Simulation summary

Formula  Case  Method  Remark  Calculated initial band gap Eg of the thin slab with its surface states [eV]  Calculated gap between the highest occupied and lowest unoccupied levels of the thin slab at the transition state (surface states included) [eV]  Calculated thin-slab Eg including surface states after reaction and desorption of any gaseous byproduct [eV]
amorphous SiO2 with 4.1 OH per nm²  reaction O-H* + O-SnMe(NMe2)2* → (O)2SnMe(NMe2)* + HNMe2 (later ligand exchange; following O-H* + SnMe(NMe2)3 → O-SnMe(NMe2)2* + HNMe2; the grafted Sn is bonded to one O of the surface), 1.45 nm² cell  r²SCAN+rVV10  one patch of a glass that a learned potential made  3.86  4.04  3.69